First-principles data

The reaction N-H* + AlHMe2 → N-AlMe2* + H2 (first ligand exchange) on β-Si3N4(0001) (NH2: 6.0/nm², NH: 6.0/nm²) (calculated in a cell of 1.50 square nanometers) was studied in HSE06-D3(BJ)//r2SCAN+rVV10 with a ωB97M-V cluster correction (remark: not checked against measurements), where its adsorption energy before reaction (negative if bound) equals -1.63 eV, its reaction energy (from the separated reactants to the separated products) equals -1.13 eV, its reaction energy (from the separated reactants to the adsorbed products, before desorption) equals -1.22 eV and its desorption energy of the gaseous product equals 0.09 eV. The etch step CH3F(g) → CH3 (on 1 O) + F (on 1 Ge) (CH3F breaking its C-F bond) on bare rutile GeO2(110) (1.07 nm² cell) was studied in RPBE//r2SCAN+rVV10 (remark: not checked against measurements; sensitive to the slab's thickness), where its adsorption energy before reaction (negative if bound) equals 0.00 eV and its reaction energy (from the separated reactants to the product) equals -0.95 eV. Within HSE06-D3(BJ)//r2SCAN+rVV10, the etch step (*O)2SiF2 + CF3(g) → (*O)SiF2• + *OCF3 (CF3• breaking the Si-O back bond, from the O side; once the site has reacted with 1 HF) on amorphous SiO2 film surface carrying 4.1 fluorine atoms per nm² (initial bond lengths at one Si site: Si–F 1.56 and 1.57 Å, Si–O 1.60 and 1.60 Å, cell area 1.45 nm²) (remark: not checked against measurements; a structure isn't fully relaxed; one patch of a glass that a learned potential made; one site of one small amorphous model; the surface is metastable, as it has a lower form) is found to have an adsorption energy before reaction (negative if bound) of -0.22 eV and a reaction energy (from the separated reactants to the product) of 1.13 eV. The reaction BCl3(g) → BCl2* + Cl* (dissociative adsorption) at the two atoms of one dimer (bare Ge and bare Ge) on otherwise H-covered Ge(001)-2×1 (2.56 nm² cell) was studied in HSE06-D3(BJ)//r2SCAN+rVV10 (remark: not checked against measurements), where its adsorption energy before reaction (negative if bound) equals -0.88 eV and its reaction energy (from the separated reactants to the product) equals -1.73 eV. The reaction TiCl4 → TiCl3* + Cl* (dissociative adsorption) on clean rhenium (0001) surface (cell cross-section 1.05 nm² parallel to the surface) was studied in RPBE//r2SCAN+rVV10 (remark: not checked against measurements), where its adsorption energy before reaction (negative if bound) equals -0.77 eV and its reaction energy (from the separated reactants to the product, at the best site found) equals -0.73 eV. Within HSE06-D3(BJ)//r2SCAN+rVV10, the ligand transfer F* + B(CH3)3 → CH3* + BF(CH3)2, which hands CH3 to a top Zn atom (originally bonded to 5 F) on ZnF2 surface with (110) orientation (simulation cell with a 1.65 nm² cross-section parallel to the surface) (remark: not checked against measurements) is found to have an adsorption energy before reaction (negative if bound) of -0.70 eV, a reaction energy (from the separated reactants to the separated products) of 0.62 eV, a reaction energy (from the separated reactants to the adsorbed products, before desorption) of -0.10 eV and a desorption energy of the gaseous product of 0.72 eV. Within HSE06-D3(BJ)//r2SCAN+rVV10 with a CCSD(T) cluster correction, the reaction Si-H* + InMe3 → Si-InMe2* + CH4 (ligand exchange on a hydrogen-ended surface) on H-saturated 4H-SiC(0001) surface, one H per top Si (calculated in a cell of 0.98 square nanometers) (remark: not checked against measurements; on the hexagonally stacked one of this polytype's two terraces) is found to have an adsorption energy before reaction (negative if bound) of -0.55 eV, a reaction energy (from the separated reactants to the separated products) of -1.03 eV, a reaction energy (from the separated reactants to the adsorbed products, before desorption) of -1.20 eV and a desorption energy of the gaseous product of 0.17 eV. The reaction PH2C(CH3)3(g) → PHC(CH3)3* + H* (dissociative adsorption; PHC(CH3)3 goes to the Ga atom and H to the P atom) at two bonded surface atoms (bare Ga and bare P) on clean GaP(110) slab (calculated in a cell of 1.25 square nanometers) was studied in RPBE//r2SCAN+rVV10 (remark: not checked against measurements), where its adsorption energy before reaction (negative if bound) equals -0.30 eV and its reaction energy (from the separated reactants to the product) equals 0.00 eV. The reaction SiH2I2(g) → SiH2I* + I* (dissociative adsorption) at neighbouring atoms of two dimers in one row (bare Si and bare Si) on otherwise hydrogen-terminated Si(001) 2x1 surface (cell cross-section 2.36 nm² parallel to the surface) was studied in RPBE//r2SCAN+rVV10 (remark: not checked against measurements), where its adsorption energy before reaction (negative if bound) equals 0.14 eV and its reaction energy (from the separated reactants to the product) equals -1.88 eV. The reaction C2H2(g) → C2H2* (addition to dangling bonds; one C atom bonds to each site) at two top atoms that face each other across a trough (bare Ge and bare Ge) on Si(110) surface with all other surface sites capped by H (cell cross-section 1.25 nm² parallel to the surface) was studied in RPBE//r2SCAN+rVV10 (remark: not checked against measurements), where its adsorption energy before reaction (negative if bound) equals 0.09 eV and its reaction energy (from the separated reactants to the product) equals -1.46 eV. The ligand transfer F* + AlCl2(CH3) → Cl* + AlFCl(CH3), which hands Cl to a top Hf atom (originally bonded to 5 F and 3 O) on F-covered monoclinic HfO2(-111), 18.3 F atoms/nm² (simulation cell with a 1.31 nm² cross-section parallel to the surface) was studied in HSE06-D3(BJ)//r2SCAN+rVV10 (remark: not checked against measurements; the starting site has a lower form; the surface is metastable, as it has a lower form), where its adsorption energy before reaction (negative if bound) equals -1.54 eV and its reaction energy (from the separated reactants to the separated products, in the surface's lowest form found) equals 0.11 eV. Within RPBE//r2SCAN+rVV10, the reaction O-InMe(dmp)* + H2O → O-In(OH)(dmp)* + CH4 (co-reactant's ligand exchange; following O-H* + InMe2(dmp) → O-InMe(dmp)* + CH4; the grafted In is bonded to two OH of the surface; dmp = 3-dimethylaminopropyl) on hydroxylated β-Ga2O3(010), with 5.8 terminal OH and 5.8 bridging OH per nm² (1.37 nm² cell) (remark: not checked against measurements) is found to have an adsorption energy before reaction (negative if bound) of -0.10 eV, a reaction energy (from the separated reactants to the separated products) of -0.53 eV, a reaction energy (from the separated reactants to the separated products, at the best site found) of -1.08 eV, a reaction energy (from the separated reactants to the adsorbed products, before desorption) of -0.43 eV and a desorption energy of the gaseous product of -0.10 eV. Within r2SCAN+rVV10, the reaction Sb(CH3)3(g) → Sb(CH3)2* + CH3* (dissociative adsorption) at two atoms of one trimer (bare As and bare As) on bare InAs(111)B surface in its (2×2) phase (cell cross-section 1.92 nm² parallel to the surface) (remark: not checked against measurements) is found to have an adsorption energy before reaction (negative if bound) of -0.58 eV and a reaction energy (from the separated reactants to the product, at the best site found) of -0.73 eV. The reaction CH4(g) → CH3* + H* (dissociative adsorption; CH3 goes to the In adatom and H to the N rest atom) at an adatom and the nearest rest atom (bare In and bare N) on clean (2×2)-reconstructed InN(000-1) with indium adatoms (cell cross-section 1.30 nm² parallel to the surface) was studied in RPBE//r2SCAN+rVV10 (remark: not checked against measurements), where its adsorption energy before reaction (negative if bound) equals 0.07 eV and its reaction energy (from the separated reactants to the product) equals -1.85 eV. The reaction O-H* + Si3H8 → O-SiH2(SiH3)* + SiH4 (first ligand exchange) on hydroxylated α-Al2O3(0001), with 15.3 bridging OH per nm² (1.37 nm² cell) was studied in HSE06-D3(BJ)//r2SCAN+rVV10 (remark: not checked against measurements), where its adsorption energy before reaction (negative if bound) equals -0.71 eV, its reaction energy (from the separated reactants to the separated products) equals 0.44 eV, its reaction energy (from the separated reactants to the separated products, at the best site found) equals -1.22 eV, its reaction energy (from the separated reactants to the adsorbed products, before desorption) equals 0.05 eV and its desorption energy of the gaseous product equals 0.39 eV. Within r2SCAN+rVV10, the reaction AsH2C(CH3)3(g) + Cl* → AsHC(CH3)3* + HCl(g) (exchange with a surface group; the molecule's H atom bonds to the surface group's Cl atom, and the rest of the molecule stays on the surface) at a surface Ga atom at the trench's edge on otherwise pristine GaAs(001)-(2×4)β2 (neighbouring As atom carrying H, lateral cell area 2.55 nm²) (remark: not checked against measurements) is found to have an adsorption energy before reaction (negative if bound) of -1.17 eV, a reaction energy (from the separated reactants to the separated products) of 0.30 eV, a reaction energy (from the separated reactants to the adsorbed products, before desorption) of -0.27 eV and a desorption energy of the gaseous product of 0.58 eV. Within HSE06-D3(BJ)//r2SCAN+rVV10, the reaction SiHCl3(g) → SiHCl2* + Cl* (dissociative adsorption; SiHCl2 goes to the Ge atom and Cl to the Sn atom) at neighbouring atoms of two dimers in one row (bare Ge and bare Sn) on otherwise hydrogen-terminated Ge(001) 2x1 surface (cell cross-section 2.56 nm² parallel to the surface) (remark: not checked against measurements) is found to have an adsorption energy before reaction (negative if bound) of -0.69 eV and a reaction energy (from the separated reactants to the product) of -1.89 eV. Within ωB97M-V//r2SCAN+rVV10, the ligand transfer O* + CF4 → O-CF3* + F*, which hands F to a top Mg atom (originally bonded to 5 O) on adsorbate-free MgO(100) (simulation cell with a 1.41 nm² cross-section parallel to the surface) (remark: not checked against measurements) is found to have an adsorption energy before reaction (negative if bound) of -0.26 eV and a reaction energy (from the separated reactants to the product) of -0.59 eV. The reaction NH3(g) + CH3* → NH2* + CH4(g) (exchange with a surface group; the molecule's H atom bonds to the surface group's C atom, and the rest of the molecule stays on the surface) at a surface Ga atom on otherwise clean GaN(10-10) surface (neighbouring N atom carrying H, lateral cell area 1.32 nm²) was studied in r2SCAN+rVV10 (remark: not checked against measurements), where its adsorption energy before reaction (negative if bound) equals -1.69 eV, its reaction energy (from the separated reactants to the separated products) equals -0.45 eV, its reaction energy (from the separated reactants to the adsorbed products, before desorption) equals -0.75 eV and its desorption energy of the gaseous product equals 0.30 eV. Within rev-vdW-DF2//r2SCAN+rVV10, the etch step CH2F2(g) → CH2F (on 1 La and 1 O) + F (on 3 La), with the surface's La-O formed (CH2F2 breaking its C-F bond) on bare hexagonal La2O3(0001) (1.20 nm² cell) (remark: not checked against measurements) is found to have an adsorption energy before reaction (negative if bound) of -0.34 eV and a reaction energy (from the separated reactants to the product) of -1.73 eV. Within HSE06-D3(BJ)//r2SCAN+rVV10, the reaction NH3(g) + C2H5* → NH2* + C2H6(g) (exchange with a surface group; the molecule's H atom bonds to the surface group's C atom, and the rest of the molecule stays on the surface) at a surface Al atom on H-terminated AlN(0001) apart from the reaction site (fractional H surface coverage 0.75, Al-H at a neighbouring site, slab supercell with 1.00 nm² surface area per side) (remark: not checked against measurements) is found to have an adsorption energy before reaction (negative if bound) of -2.55 eV, a reaction energy (from the separated reactants to the separated products) of -1.30 eV, a reaction energy (from the separated reactants to the adsorbed products, before desorption) of -2.03 eV and a desorption energy of the gaseous product of 0.73 eV. Within ωB97M-V//r2SCAN+rVV10, the reaction O-H* + Ti(NMe2)4 → O-Ti(NMe2)3* + HNMe2 (first ligand exchange) on hydroxylated bixbyite Y2O3(111) with 3.1 bridging OH/nm² (cell cross-section 1.94 nm² parallel to the surface) (remark: not checked against measurements; other bonds change too) is found to have an adsorption energy before reaction (negative if bound) of -2.35 eV. The etch step *SnCl2 + HCl(g) → *SnCl2-Cl + H (on 1 O) (HCl splitting its H-Cl bond; once the site has reacted with 2 HCl) on bare rutile SnO2(110) (1.29 nm² cell) was studied in HSE06-D3(BJ)//r2SCAN+rVV10 (remark: not checked against measurements; sensitive to the slab's thickness), where its adsorption energy before reaction (negative if bound) equals -0.30 eV.